1. ThMn2Co3 (30-31) surface (No. 191): r2SCAN meta-GGA work function 3.53 eV
2. cubic spinel cadmium indate: py-sc-fermi, on r²SCAN+rVV10's energies with HSE06's band edges (remark: for the dopant alone) log10 of the free electrons per cm³ at 300 K 19.1, Fermi level at 300 K, below the conduction-band bottom -0.10 eV
3. MnAg20Au15 (No. 25): r2SCAN meta-GGA bulk modulus 122 GPa
4. Ga2BiP (No. 122), magnesium interstitial defect (Mg_i): r²SCAN+rVV10 change of the cell's net moment with one Mg atom added 0.00 μB
5. Sr3Zr2O7 (I4/mmm), start: r²SCAN: G0W0 from r²SCAN least direct gap by G0W0 from r2SCAN 5.78 eV, excess of the least direct gap over the band gap by G0W0 from r2SCAN 0.30 eV
6. Fe7Ni3 (No. 123): r2SCAN meta-GGA formation energy -0.04 eV per atom
7. Bi2MoO4(TeO3)2 (No. 15): HSE06 hybrid DFT calculated least direct gap 3.50 eV
8. Rh16W7SeO48 (No. 69): r2SCAN meta-GGA density 8.13 g/cm³, energy above competing phases 34 meV/atom, cohesive energy 5.32 eV/atom
9. thiospinel nickel cobalt sulfide: r2SCAN meta-GGA density 5.04 g/cm³, energy above competing phases -2 meV/atom, cohesive energy 4.24 eV/atom, states at Fermi level 0.42 per eV per atom
10. LiTa5Ru6 (No. 71): r2SCAN meta-GGA density 13.84 g/cm³, energy above competing phases -32 meV/atom, cohesive energy 7.02 eV/atom, states at Fermi level 0.50 per eV per atom
11. Ba2CuScO4 (No. 123): r²SCAN+U+rVV10 formation energy -2.88 eV per atom
12. RbAgS3 (C2/c): r2SCAN meta-GGA bulk modulus 16 GPa